* gaseous SnF4(PH3), name: tetrafluoro(phosphine)tin: ωB97X-D3(BJ) largest F–Sn–P bond angle 179 degrees